Simulation summary

- C2H5SH adsorbed on the clean TaC(100) surface, adsorbed as the whole molecule, 0.78 per square nanometre: rev-vdW-DF2 minimum S-Ta distance between adsorbate S and surface Ta 2.69 angstrom